Simulation summary

Crystal  Space group  Functional  Electron effective mass [electron masses]
Mg4PBr5  P-62m  DFT (PBE)  0.26